When the gas-phase proton-transfer reaction SnCl$_4$ + H$_2$O$_2$ → Sn(OOH)Cl$_3$ + HCl is calculated with transition-state theory with Eckart tunneling on CCSD(T)//ωB97X-D3(BJ) (remark: the same calculation in ωB97M-V missed its lab check on rates; its basis overbinds saddles with such heavy atoms, so the barrier is probably too low), the log10 of the rate constant in cm³ molecule⁻¹ s⁻¹ (100 °C, high-pressure limit) is -23.3, the log10 of the rate constant in cm³ molecule⁻¹ s⁻¹ (200 °C, high-pressure limit) is -21.2, the log10 of the rate constant in cm³ molecule⁻¹ s⁻¹ (300 °C, high-pressure limit) is -19.8 and the log10 of the rate constant in cm³ molecule⁻¹ s⁻¹ (400 °C, high-pressure limit) is -18.8.
We ran transition-state theory with Eckart tunneling on PBE0-D3(BJ)//ωB97X-D3(BJ) on the homogeneous gas reaction SiH2I2 + SiF2 → SiH2ISiF2I (bond insertion) (remark: the same calculation in ωB97M-V missed its lab check on rates; may be far slower at low pressure) and found that its log10 of the rate constant in cm³ molecule⁻¹ s⁻¹ (100 °C, high-pressure limit) is -19.0, its log10 of the rate constant in cm³ molecule⁻¹ s⁻¹ (200 °C, high-pressure limit) is -18.1, its log10 of the rate constant in cm³ molecule⁻¹ s⁻¹ (300 °C, high-pressure limit) is -17.4 and its log10 of the rate constant in cm³ molecule⁻¹ s⁻¹ (400 °C, high-pressure limit) is -16.9.